Computed values

## bare Al(111), Cl atom (bonded to Al of the surface) of the adsorbed product of the step AlCl3 → AlCl2* + Cl*, coverage 0.91 per nm²
RPBE ΔSCF on r²SCAN+rVV10 geometries results
remark: its lab check passed, but had no case like this; the product may have lower forms
core-level Cl 2p3/2 binding energy (from the Fermi level, calibrated to one measured line): 198.09 eV

## bare Ni(111), Cl atom (in ClMoO2; bonded to Mo) of the adsorbed product of the step MoO2Cl2 → MoO2Cl* + Cl*, coverage 1.20 per nm²
r²SCAN ΔSCF on r²SCAN+rVV10 geometries results
remark: its lab check passed, but had no case like this; the product may have lower forms
core-level Cl 2p3/2 binding energy (from the Fermi level, calibrated to one measured line): 198.47 eV

## clean Au(111), Cl atom (bonded to 3 Au of the surface) of the adsorbed product of the step MoCl5 → MoCl4* + Cl*, coverage 0.86 × 10¹⁴ cm⁻²
PBEsol ΔSCF on r²SCAN+rVV10 geometries results
remark: its lab check passed, but had no case like this; the real surface's full reconstruction is left out; the product may have lower forms
core-level Cl 2p3/2 binding energy (from the Fermi level, calibrated to one measured line): 197.53 eV

## bare monoclinic HfO2(001), Cl atom (bonded to Si, and to 2 Hf of the surface; one of 2 alike) of intact adsorbed SiCl4, coverage 0.95 per nm²
HSE06 ΔSCF on r²SCAN+rVV10 geometries results
remark: its lab check passed, but had no case like this; the surface is metastable, as it has a lower form; at best metastable, as a reacted form is lower
core-level Cl 2p3/2 binding energy (from the vacuum level of the adsorbate-free surface, calibrated to one measured line): 204.67 eV

## pristine (-111) facet of m-ZrO<sub>2</sub>, Cl atom (in Cl3Ti; bonded to Ti, and to 2 Zr of the surface) of the adsorbed product of the step TiCl3* → TiCl2* + Cl* (earlier: TiCl4 dissociates at its bond to Cl), coverage 0.75 × 10¹⁴ cm⁻²
r²SCAN ΔSCF on r²SCAN+rVV10 geometries results
remark: its lab check passed, but had no case like this; the product may have lower forms
core-level Cl 2p3/2 binding energy (from the vacuum level of the adsorbate-free surface, calibrated to one measured line): 203.53 eV

## β-Si<sub>3</sub>N<sub>4</sub>(10-10) termination carrying 4.5 NH<sub>2</sub> + 4.5 NH per nm², Cl atom (bonded to Al; accepting 2 H bonds from N) of intact adsorbed AlMe2Cl, coverage 0.76 × 10¹⁴ cm⁻²
PBEsol ΔSCF on r²SCAN+rVV10 geometries results
remark: its lab check passed, but had no case like this
core-level Cl 2p3/2 binding energy (from the vacuum level of the adsorbate-free surface, calibrated to one measured line): 203.20 eV

## hydroxylated hexagonal La2O3(0001), with 10.0 OH per nm², Cl atom (in CH3AlCl; bonded to Al, and to La of the surface; accepting 2 H bonds from O) of the adsorbed product of the step O-H* + AlMe2Cl → O-AlMeCl* + CH4, coverage 0.83 per nm²
PBEsol ΔSCF on r²SCAN+rVV10 geometries results
remark: its lab check passed, but had no case like this; one of several forms of this termination; the surface is metastable, as it has a lower form; the product may have lower forms; a little less sure, as it converged slowly
core-level Cl 2p3/2 binding energy (from the vacuum level of the adsorbate-free surface, calibrated to one measured line): 202.97 eV

## fluorinated ZnO(10-10) surface of wurtzite, 11.9 F per nm², Cl atom (in Cl2HSi; bonded to Si; Cl-Si 2.03 Å) of reacted SiHCl3 (split into Cl2HSi (on O) and Cl (on Zn)), coverage 0.75 × 10¹⁴ cm⁻²
HSE06 ΔSCF on r²SCAN+rVV10 geometries results
remark: its lab check passed, but had no case like this; the surface is metastable, as it has a lower form; other products may be lower
core-level Cl 2p3/2 binding energy (from the vacuum level of the adsorbate-free surface, calibrated to one measured line): 206.82 eV

## Si0.5Ge0.5(100)-(2×1), with one Cl on each dimer atom, surface Cl atom (bonded to Ge, and to Zn of the adsorbate; 0.1 Å above the adsorbate-free surface's top heavy atom) beside reacted ZnEt2 (split into C2H5ClZn (with Cl from the slab, on Cl) and C2H5 (on Ge)), coverage 0.82 per nm²
PBEsol ΔSCF on r²SCAN+rVV10 geometries results
remark: its lab check passed, but had no case like this; one random arrangement of the alloy; other products may be lower
core-level Cl 2p3/2 binding energy (from the vacuum level of the adsorbate-free surface, calibrated to one measured line): 204.60 eV

## O(2×1)/Mo(110) with threefold-hollow adsorption at θ_O = 0.5, Cl atom (bonded to Mo, and to 2 Mo of the surface) of intact adsorbed MoOCl4, coverage 0.89 × 10¹⁴ cm⁻²
r²SCAN ΔSCF on r²SCAN+rVV10 geometries results
remark: its lab check passed, but had no case like this; partly dissociated, with a bond stretched by over 18%; at best metastable, as a reacted form is lower
core-level Cl 2p3/2 binding energy (from the Fermi level, calibrated to one measured line): 198.75 eV

## bare β-Ga<sub>2</sub>O<sub>3</sub> (010) surface, Cl atom (bonded to 2 Ga of the surface) of reacted SiH2Cl2 (split into SiH2 (on O) and 2 × Cl (on Ga)), coverage 0.73 × 10¹⁴ cm⁻²
r²SCAN ΔSCF on r²SCAN+rVV10 geometries results
remark: its lab check passed, but had no case like this; the surface is metastable, as it has a lower form; other products may be lower
core-level Cl 2p3/2 binding energy (from the vacuum level of the adsorbate-free surface, calibrated to one measured line): 205.54 eV

## bare (001) surface of C54-TiSi<sub>2</sub>, Cl atom (in Cl4W; bonded to W, and to Ti of the surface; one of 4 alike) of reacted WCl5 (split into Cl4W (on Si and Ti) and Cl (on Ti)), coverage 0.64 × 10¹⁴ cm⁻²
r²SCAN ΔSCF on r²SCAN+rVV10 geometries results
remark: its lab check passed, but had no case like this; the thin slab distorts; the surface is metastable, as it has a lower form; other products may be lower
core-level Cl 2p3/2 binding energy (from the Fermi level, calibrated to one measured line): 198.90 eV

## bare, unpassivated (100) TiN, Cl atom (bonded to Si) of intact adsorbed SiH3Cl, coverage 0.86 × 10¹⁴ cm⁻²
RPBE ΔSCF on r²SCAN+rVV10 geometries results
remark: its lab check passed, but had no case like this; at best metastable, as a reacted form is lower; the hole is probably overscreened in this small cell; a charge-transfer final state, so the main line may lie higher
core-level Cl 2p3/2 binding energy (from the Fermi level, calibrated to one measured line): 199.30 eV

## OH/H-terminated Si(100)-(2×1) (one of each per dimer, all OH on the same side of the dimer row), Cl atom (in Cl2P; bonded to P; one of 2 alike) of reacted PCl3 (split into Cl2P (on Si) and Cl (on Si)), coverage 0.85 × 10¹⁴ cm⁻²
HSE06 ΔSCF on r²SCAN+rVV10 geometries results
remark: its lab check passed, but had no case like this; the surface is metastable, as it has a lower form; other products may be lower
core-level Cl 2p3/2 binding energy (from the vacuum level of the adsorbate-free surface, calibrated to one measured line): 204.08 eV

## dimerized Ge(100) (2×1) with a monolayer of H, one on each dimer atom, Cl atom (bonded to Ge of the surface; one of 2 alike) of reacted Cl2 (split into 2 × Cl (on Ge)), coverage 0.78 × 10¹⁴ cm⁻²
PBEsol ΔSCF on r²SCAN+rVV10 geometries results
remark: other products may be lower
core-level Cl 2p3/2 binding energy (from the vacuum level of the adsorbate-free surface, calibrated to one measured line): 203.18 eV

## clean Ir(111), Cl atom (bonded to W, and to Ir of the surface; one of 4 alike) of intact adsorbed WCl6, coverage 0.98 × 10¹⁴ cm⁻²
PBEsol ΔSCF on r²SCAN+rVV10 geometries results
remark: its lab check passed, but had no case like this; at best metastable, as a reacted form is lower
core-level Cl 2p3/2 binding energy (from the Fermi level, calibrated to one measured line): 198.30 eV

## bare anatase TiO2(101), Cl atom (bonded to Si; one of 5 alike) of intact adsorbed Si2Cl6, coverage 0.86 per nm²
PBEsol ΔSCF on r²SCAN+rVV10 geometries results
remark: its lab check passed, but had no case like this; at best metastable, as a reacted form is lower
core-level Cl 2p3/2 binding energy (from the vacuum level of the adsorbate-free surface, calibrated to one measured line): 205.77 eV

## AlN(0001), with three F for every four top Al atoms, Cl atom (bonded to Al, and to Al of the surface; Cl-Al 2.56 Å, Cl-surface Al 2.21 Å) of intact adsorbed AlCl3, coverage 1.00 per nm²
PBEsol ΔSCF on r²SCAN+rVV10 geometries results
remark: its lab check passed, but had no case like this; the slab has an unscreened polarization field; partly dissociated, with a bond stretched by over 18%; the slab's own field lowers the top's lines by roughly 0.55 eV against the substrate's; at best metastable, as a reacted form is lower; a bond of the surface opens
core-level Cl 2p3/2 binding energy (from the vacuum level of the adsorbate-free surface, calibrated to one measured line): 205.30 eV

## α-cristobalite SiO2(101) with 4.9 single silanols per nm², Cl atom (bonded to W; one of 3 alike) of intact adsorbed WCl5, coverage 0.61 per nm²
HSE06 ΔSCF on r²SCAN+rVV10 geometries results
remark: its lab check passed, but had no case like this; less sure, as electrons probably drifted into a level that the hole pulls down
core-level Cl 2p3/2 binding energy (from the vacuum level of the adsorbate-free surface, calibrated to one measured line): 204.63 eV